Computed values

When the (100) facet of La2BiN (lanthanum bismuth nitride) (P4/nmm, tetragonal) is calculated with PET-MAD, on structures that it relaxed and DFT didn't (remark: on (100), with the saddle 0.39 eV below the gas), the barrier to splitting gaseous NH3 by a learned potential, which relaxed the structures is 0.00 eV.

When the (110) facet of Li4SrO (lithium strontium oxide) (P4/nmm, tetragonal) is calculated with PET-MAD, on structures that it relaxed and DFT didn't (remark: on (110), N next to Sr, H to O and Sr), the barrier to splitting gaseous NH3 by a learned potential, which relaxed the structures is 0.01 eV, the barrier to splitting adsorbed NH3 by a learned potential, which relaxed the structures is 0.58 eV and the transition-state energy for splitting NH3 by a learned potential, which relaxed the structures is 0.01 eV.

When the (001) facet of CoSc5S4 (cobalt scandium sulfide) (I4/m, tetragonal) is calculated with PET-MAD, on structures that it relaxed and DFT didn't (remark: on (001), with the saddle 0.45 eV below the gas), the barrier to splitting gaseous NH3 by a learned potential, which relaxed the structures is 0.00 eV.